Computed values

| Crystal | Space group | Method | Result |
|---|---|---|---|
| ZnNiSnO₉P₂ | Pnma | r²SCAN+U | local magnetic moment on Ni 1.73 Bohr magnetons |
| Sr3InO | C2/m | r²SCAN+rVV10 | imaginary part of the dielectric constant due to interband transitions at 3 eV 3.6; imaginary part of the dielectric constant due to interband transitions at 5 eV 3.3 |